Computed values

Compound; System; Functional; Remark; ΔE_min of the bound states found relative to the separated reactants [eV]; E(separated products) − E(most strongly bound state found) [eV]
fluorinated α-Al2O3 (0001) surface with an F coverage of 10.2 nm⁻²; ligand transfer F* + Al(C2H5)3 → C2H5* + AlF(C2H5)2, which hands C2H5 to a top Al atom (originally bonded to 2 O and 2 F), 1.37 nm² supercell; RPBE//r2SCAN+rVV10; "not checked against measurements; the starting site has a lower form"; -1.10; 0.76